First-principles data

Crystal, Space group, Case, Functional, Remark, Result
wurtzite aluminium nitride, P6_3mc, "nearest-neighbor Zr_Al–N_i pair, q = -2", DFT-r2SCAN, "such values missed their lab check, which had only other elements", "Al 2p core-electron binding energy shift ΔCEBE referenced to defect-free bulk (initial-state model, mean of 2 atoms at a distance of 2.2 Å from the defect centre) -1.04 eV; Al 2p core-electron binding energy shift ΔCEBE referenced to defect-free bulk (initial-state model, mean of 2 atoms at a distance of 2.3 Å from the defect centre) -1.03 eV; Al 2p XPS binding energy shift from the pristine host (initial-state approximation, one atom 3.0 Å away from the defect center) -1.14 eV; Al 2p XPS binding energy shift from the pristine host (initial-state approximation, one atom 3.3 Å away from the defect center) -0.89 eV; Al 2p XPS binding energy shift from the pristine host (initial-state approximation, one atom 3.5 Å away from the defect center) -1.43 eV; Al 2p XPS binding energy shift from the pristine host (initial-state approximation, one atom 4.7 Å away from the defect center) -1.67 eV"
bare W(110), -, "surface W atom (bonded to H and 10 W, and to C of the adsorbate; level with the adsorbate-free surface's top heavy atom; one of 2 alike) beside intact adsorbed MgCp2, coverage 0.88 per nm²", RPBE ΔSCF on r2SCAN+rVV10 geometries, "its lab check passed, but had no case like this; partly dissociated, with a bond stretched by over 18%", "W 4f7/2 binding energy (referenced to the Fermi level, calibrated to one measured line) 31.11 eV; W 4f7/2 relative binding energy (substrate line set to zero) -0.29 eV"
m-hafnium(IV) oxide, -, "nearest-neighbor Nb_Hf–Sn_Hf pair, charge 0, spin 1/2, about C1 symmetry, nucleus: O with 3 Hf at 2.14 to 2.25 Å and 1 Sn at 2.21 Å, 4.0 Å from the atom with the most spin", r2SCAN on HSE06 geometries, in a test radical the isotropic part was over 25% off the all-electron value, ¹⁷O Fermi contact term -7.36 MHz; anisotropic ¹⁷O hyperfine coupling constant b (A∥ = a + 2b) -0.91 MHz
Rh, Fm-3m, "(650) surface, unreconstructed, vicinal to (110)", r2SCAN+rVV10 on rescaled PBEsol geometries, "not checked against measurements; run without spin, though a magnetic state lies lower", surface energy σ 3.08 J m-2
"transfer of one hydrogen atom from Si2H6* to the surface, leaving SiH3SiH2*, on NiSi(111) (Ni/Si-terminated, 1.7 preadsorbed CH2CHCH2/nm²)", -, simulation cell of 1.16 nm² in the surface plane, harmonic transition-state theory on RPBE//rev-vdW-DF2, -, "log10 of the reverse rate constant in s⁻¹ at 300 °C, per site at unit coverages 1.7; log10(reaction probability per collision from the gas) at 300 °C, site blocking by the layer ignored -7.1"
cubic aluminium, Fm-3m, "Ga randomly substituted for Al, N_defects/N_sites = 25.0/100", DFT-PBEsol, "a cell changed shape, which a film might not allow", density of states at the Fermi level 0.41 states/(eV atom)
"(0001) surface of α-quartz SiO2, originally bare and siloxane-terminated, then dosed with 3.5 HCl per nm²", -, "recoil ejection of OH from the surface, COM kick to OH along the outward normal, 1 O-Si bond to slab, group's O at depth 0.72 Å from topmost atom, A_cell = 1.44 nm², T = 0 K", HSE06 on r2SCAN geometries, not checked against measurements, energy to remove a neutral OH fragment to infinity without any relaxation 5.88 eV
zinc-blende gallium(III) antimonide, -, "nearest-neighbor V_Sb–H_i pair, charge state 0, Cs symmetry", PBEsol at r2SCAN's lattice, -, "bond length r(H–Ga) at the defect centre (64-site cell, one-point Brillouin-zone sampling) 1.591 Å"
orthorhombic titanium disilicide, Fddd, "Hf randomly substituted for Ti, c = 24.8/100 per lattice site, or 74% relative to Ti sites only, static ions, directional average", PBEsol + Kubo-Greenwood, "over 15% unsure, as the sampled cells differ; the extrapolation to zero broadening is over 20% unsure; unreliable and perhaps mostly an artifact, as the method gives even the perfect crystal a sizable resistivity", residual resistivity ρ_0 3.5 μΩ cm; ρ_res/c (c = defect concentration) 0.14 μΩ cm per % of sites
3R-MoS2, R3m, Na on Mo's site, DFT-HSE06, a charge may not be stable, E_c − ε(2-/3-) 0.06 eV
"an SnS-type monolayer of PbGeS2 (Ge and S above, Pb and S below)", -, "in a form with the polar displacement along the diagonal, on its own relaxed lattice", DFT-PBEsol, not checked against measurements, E − E_polar 17.79 meV per 4-atom cell
unsupported (112) nanosheet comprising 12 cationic layers of t-ZrO2 (P42/nmc), -, "Miller indices referred to a 3.6 × 3.6 × 5.2 Å cell, clean surface", LDA on r2SCAN+rVV10 geometries, not checked against measurements; it may have no barrier to the lower form; only metastable, surface energy σ (mean of both faces) 1.83 J m-2; E − E(bulk monoclinic P21/c) 407.0 meV per cation; size of the vacuum-level shift from one face to the other 0.00 eV
hexagonal gallium mononitride, P6_3mc, "substitutional Sn on the Ga site at a perfect basal ⟨a⟩ screw dislocation, Burgers vector 1/3⟨11-20⟩, line along ⟨11-20⟩, core structure: shuffle set, in the middle of a six-membered ring, one defect per 12.7 Å of line", HSE06 on r2SCAN geometries, the same calculation in r2SCAN missed its lab check in Si, binding energy to the dislocation (positive = attractive) at a Fermi level 0.16 eV above the VBM 0.53 eV; binding energy to the dislocation (positive = attractive) at a Fermi level 2.98 eV above the VBM 0.53 eV
hydroxyl-terminated α-Al2O3(0001) (15.3 μ-OH/nm²), -, "gain peak (mostly the symmetric C-H stretch of CH3 bonded to C) in the infrared difference spectrum (after less before, reacting groups only, field normal to the surface, 20 cm-1 line width) of the step O-H* + Si(nPr)Cl3 → O-Si(nPr)Cl2* + HCl, lateral cell size 1.4 nm²", r2SCAN+rVV10, such values missed their lab check in r2SCAN+rVV10; the product may have lower forms, wave number (harmonic) 2985 1/cm
amorphous In-Ga-Zn-O (In:Ga:Zn = 2:1:3), -, "O atom (bonded to 1 In, 2 Ga and 1 Zn; 3.53 Å from the defect) at an O vacancy (charge 0; the missing O was bonded to 1 In, 1 Ga and 2 Zn; nearest metals Zn at 1.6 Å, Zn at 1.6 Å, In at 2.0 Å, Ga at 2.3 Å and Zn at 3.3 Å)", DFT-r2SCAN, not checked against measurements; a learned potential made the glass; with the core hole its sign may differ, initial-state O 1s core-level binding energy shift relative to the O average in the defect-free film 0.82 eV; initial-state ΔBE(O 1s) vs. the same atom without the defect 0.15 eV
interstitial Mo in amorphous Sc2O3, -, "net charge 0, mean of the cells", DFT-r2SCAN, a learned potential made the glass, Bader charge of molybdenum (Mo) at the beginning of the diffusion hop 0.72 e; net spin moment at the initial site of the migration path 1 μB; first-neighbor distance of Mo at the starting point of the migration path 2.09 Å; strain energy of the amorphous host at the initial state of the hop 3.23 eV